DFT results

the gas-phase dissociation Ru(acac)2(CO)2⁻ → Ru(acac)2(CO)⁻ + CO, acac: acetylacetonato / ωB97M-V//ωB97X-D3(BJ) (remark: not checked against measurements) / dissociation energy at 0 K: 1.28 eV
Ru [P6₃/mmc], freestanding 1.71 nm thick membrane with (0001) surface orientation, made, 8 monolayers / RPBE on rescaled r2SCAN geometries / density of states at the Fermi level: 1.03 states/(eV atom)
H/Ge(110) surface, H-covered everywhere but the reaction site, reaction Ge2H6(g) → Ge2H5* + H* (dissociative adsorption) at two bonded surface atoms (bare Ge and bare Ge), cell cross-section 1.36 nm² parallel to the surface / HSE06-D3(BJ)//r2SCAN+rVV10 with a ωB97M-V cluster correction (remark: not checked against measurements) / adsorption energy before reaction (negative if bound): -0.53 eV / reaction energy (from the separated reactants to the product): -1.97 eV
Ni₂Si [Pnma], neutral Si-site vacancy (VSi), with pure silicon as the reservoir for the removed atom / r2SCAN+rVV10 on rescaled r2SCAN geometries (remark: not checked against measurements) / defect formation energy: 2.19 eV